Simulation summary

Q: What does r2SCAN give for La2ScGaO6 in R-3?
A: The formation energy from the elements is -3.39 eV per atom.

Task: estimate the r²SCAN+rVV10 result for Cs3Li2Au3S4 in P2/m.
Answer: formation energy from the elements -0.98 eV per atom

Task: estimate the PBEsol result for Tl4Au5Te4 in C2/m.
Answer: formation energy from the elements -0.12 eV per atom

Q: What does r2SCAN give for CaPd3Ga2 in P6/mmm?
A: The formation energy from the elements is -0.81 eV per atom.

Q: What does r2SCAN give for CaSiF6 in P312?
A: The formation energy from the elements is -3.76 eV per atom.
In the lab, CaSiF6 (tetragonal) shows a formation enthalpy of -2824 kJ/mol (298.15 K).

Q: What does r2SCAN give for La3Pd3Bi4 in I-43d?
A: The formation energy from the elements is -0.96 eV per atom.

Q: What does r²SCAN+U+rVV10 give for NiSn(OH)6 in R3?
A: The formation energy from the elements is -1.29 eV per atom.

Task: estimate the PBE result for rock-salt HoAs.
Answer: formation energy from the elements -1.53 eV per atom
Experiment gives it a formation enthalpy of -1.56 eV/atom (298 K).

Task: estimate the r2SCAN result for CsRhSn4 in I4/mcm.
Answer: formation energy from the elements -0.31 eV per atom

Q: What does r2SCAN give for URuB4 in Cmmm?
A: The formation energy from the elements is -0.58 eV per atom.

Q: What does r2SCAN give for Rb2Ba2(O2)3 in I213?
A: The formation energy from the elements is -1.63 eV per atom.

Q: What does PBE give for Be3Al4O9 in Cm?
A: The formation energy from the elements is -2.79 eV per atom.